the AlGaMg4Pd2 (11-20) surface in P-6m2 (t_film = 4.4 Å) was studied in GGA-PBEsol, where its surface energy γ equals 1.14 J/m^2. the CdSTe2Zn2 (11-20) surface in P3m1 (t_film = 8.5 Å) was studied in GGA-PBEsol, where its surface energy γ equals 0.34 J/m^2. the ScTe (110) surface in P4/nmm (t_film = 8.4 Å) was studied in HSE06 hybrid DFT (remark: doubtful: it includes the strain energy of another functional's geometry), where its surface energy γ equals 0.41 J/m^2. Within MACE-MPA-0 (machine-learned potential), the (11-20) surface of Hf4GaGeC2 in P-6m2 (4.9 Å film) is found to have a surface energy γ of 2.02 J/m^2. the GePtTe (001) surface in P213 (t_film = 6.3 Å) was studied in GGA-PBEsol, where its surface energy γ equals 0.84 J/m^2. Within HSE06 hybrid DFT, the AsLaNRu (100) surface in P4/nmm (t_film = 8.1 Å) (remark: doubtful: it includes the strain energy of another functional's geometry) is found to have a surface energy γ of 1.32 J/m^2. the InPt2U2 (100) surface in P42/mnm (t_film = 3.7 Å) was studied in SevenNet-0 (machine-learned potential), where its surface energy γ equals 1.26 J/m^2. the B2CoFeLa (100) surface in I-4m2 (t_film = 7.3 Å) was studied in GGA-PBEsol, where its surface energy γ equals 2.49 J/m^2. Within GGA-PBEsol, the (100) surface of KNaGdTaO5 in P4/nmm (5.6 Å film) is found to have a surface energy γ of 0.73 J/m^2. Within N12, the AuCuPdSn2 (11-20) surface in P3m1 (t_film = 6.6 Å) (remark: doubtful: it includes the strain energy of another functional's geometry) is found to have a surface energy γ of 0.78 J/m^2. The (001) surface of WPt2 in Cmcm (9.0 Å film) was studied in EAM (force field), where its surface energy γ equals 2.05 J/m^2. Within r2SCAN meta-GGA, the C3Cr2NTi2 (11-20) surface in R-3m (t_film = 7.3 Å) is found to have a surface energy γ of 2.88 J/m^2.